Simulation summary

[DFT (r2SCAN)] monoclinic Al₂Pt₈Rh (#12): E_form = -0.5 eV atom⁻¹
[hybrid DFT (HSE06)] (110) orthorhombic Cu₂MgS₂Se₂Si surface (#42), 5.5 Å film: E_vac − E_CBM = 3.8 eV
[DFT (PBEsol)] monoclinic Co₂NiRu₂Si₁₀ (#12): ΘD (elastic) = 482.7 K
[hybrid DFT (HSE06)] Ca4CuNi (Pmn21): density of electronic states g(E) within roughly 0.4 eV on either side of the Fermi level = 0.563 states/eV per atom